Simulation summary

When Y2PdAl [Fm-3m, cubic] is calculated with r²SCAN, the real dielectric function ε1(633 nm) is -0.63 and the dielectric loss factor ε″ at 633 nm wavelength is 11.
We ran r²SCAN on LaZrCu2 [P4/mmm] and found that its real dielectric function ε1(633 nm) is -2.3 and its dielectric loss factor ε″ at 633 nm wavelength is 15.
We ran r²SCAN on Y3Au2Sn4 [C2/m, monoclinic] and found that its real dielectric function ε1(633 nm) is 5.6 and its dielectric loss factor ε″ at 633 nm wavelength is 17.
We ran r²SCAN on Zr2NiGe2 [C2/m, monoclinic] and found that its real dielectric function ε1(633 nm) is 4.4 and its dielectric loss factor ε″ at 633 nm wavelength is 22.
When YTe2S [Cmcm] is calculated with r2SCAN+rVV10, the real dielectric function ε1(633 nm) is -4.9 and the dielectric loss factor ε″ at 633 nm wavelength is 2.7.
When Ti3Fe2Ga [P4/mmm, tetragonal] is calculated with r²SCAN, the real dielectric function ε1(633 nm) is 4.3 and the dielectric loss factor ε″ at 633 nm wavelength is 25.
We ran r²SCAN on ZrNi5Zn7 [Imm2, orthorhombic] and found that its real dielectric function ε1(633 nm) is -5.9 and its dielectric loss factor ε″ at 633 nm wavelength is 20.
We ran r²SCAN on Ti3Pd2Al3 [Immm, orthorhombic] and found that its real dielectric function ε1(633 nm) is -1.1 and its dielectric loss factor ε″ at 633 nm wavelength is 22.
When ordered YSn0.5Si0.5 [Amm2, orthorhombic] is calculated with r²SCAN, the real dielectric function ε1(633 nm) is 7.6 and the dielectric loss factor ε″ at 633 nm wavelength is 12.
We ran r²SCAN on Ni3Ti-type HfPt3 and found that its real dielectric function ε1(633 nm) is 17 and its dielectric loss factor ε″ at 633 nm wavelength is 30.
We ran r²SCAN on TaNiAs [Pnma] and found that its real dielectric function ε1(633 nm) is 4.8 and its dielectric loss factor ε″ at 633 nm wavelength is 19.
When Mg3InGa [P21/m, monoclinic] is calculated with r²SCAN, the real dielectric function ε1(633 nm) is -34 and the dielectric loss factor ε″ at 633 nm wavelength is 23.
We ran r2SCAN+rVV10 on Ba2LaYSe4 [P2/m, monoclinic] and found that its real dielectric function ε1(633 nm) is 0.88 and its dielectric loss factor ε″ at 633 nm wavelength is 1.6.
When Ni6ZnP [R-3m, rhombohedral] is calculated with r²SCAN, the real dielectric function ε1(633 nm) is -1.7 and the dielectric loss factor ε″ at 633 nm wavelength is 18.
We ran r²SCAN on Sc2NiPt3 [Cmmm, orthorhombic] and found that its real dielectric function ε1(633 nm) is 5.4 and its dielectric loss factor ε″ at 633 nm wavelength is 26.
When Mg14CuZn [P-6m2] is calculated with r²SCAN, the real dielectric function ε1(633 nm) is -35 and the dielectric loss factor ε″ at 633 nm wavelength is 13.
When Au3AlSn2 [Pm, monoclinic] is calculated with r²SCAN, the real dielectric function ε1(633 nm) is -25 and the dielectric loss factor ε″ at 633 nm wavelength is 24.
We ran r²SCAN on AcIrSbO [P4/nmm, tetragonal] and found that its real dielectric function ε1(633 nm) is 10 and its dielectric loss factor ε″ at 633 nm wavelength is 9.3.
When La6Ge2AsS3 [C2/m] is calculated with r2SCAN+rVV10, the real dielectric function ε1(633 nm) is 4.9 and the dielectric loss factor ε″ at 633 nm wavelength is 6.8.
We ran r²SCAN on Sc6Sb5As [C2/m, monoclinic] and found that its real dielectric function ε1(633 nm) is 8.1 and its dielectric loss factor ε″ at 633 nm wavelength is 16.
When V2WFe [Pmma] is calculated with r²SCAN, the real dielectric function ε1(633 nm) is -2.3 and the dielectric loss factor ε″ at 633 nm wavelength is 29.
We ran r²SCAN on Ag4InGa2 [Cmmm, orthorhombic] and found that its real dielectric function ε1(633 nm) is -15 and its dielectric loss factor ε″ at 633 nm wavelength is 18.
When PtSb [P21/m, monoclinic] is calculated with r²SCAN, the real dielectric function ε1(633 nm) is -6.0 and the dielectric loss factor ε″ at 633 nm wavelength is 22.
When La4Pt2Cu5 [P2/m, monoclinic] is calculated with r²SCAN, the real dielectric function ε1(633 nm) is -3.8 and the dielectric loss factor ε″ at 633 nm wavelength is 13.
When Sr2CaAl9 [R-3m, rhombohedral] is calculated with r²SCAN, the real dielectric function ε1(633 nm) is -11 and the dielectric loss factor ε″ at 633 nm wavelength is 26.
We ran r²SCAN on Cr3Ga [Fm-3m] and found that its real dielectric function ε1(633 nm) is 8.4 and its dielectric loss factor ε″ at 633 nm wavelength is 16.
We ran r²SCAN on SrCaRh2In4 [Amm2] and found that its real dielectric function ε1(633 nm) is -3.6 and its dielectric loss factor ε″ at 633 nm wavelength is 11.
When Mg3ZrAg4 [P4/mmm, tetragonal] is calculated with r²SCAN, the real dielectric function ε1(633 nm) is -5.6 and the dielectric loss factor ε″ at 633 nm wavelength is 11.
We ran r²SCAN on Mg4RhZn3 [P4/mmm, tetragonal] and found that its real dielectric function ε1(633 nm) is -21 and its dielectric loss factor ε″ at 633 nm wavelength is 15.
We ran r²SCAN on Sr2IrAu3Ga4 [P-4m2, tetragonal] and found that its real dielectric function ε1(633 nm) is -12 and its dielectric loss factor ε″ at 633 nm wavelength is 15.
When YPd4Zn2Al [R-3m] is calculated with r²SCAN, the real dielectric function ε1(633 nm) is -9.1 and the dielectric loss factor ε″ at 633 nm wavelength is 11.
When SrAu4In [F-43m, cubic] is calculated with r²SCAN, the real dielectric function ε1(633 nm) is -12 and the dielectric loss factor ε″ at 633 nm wavelength is 18.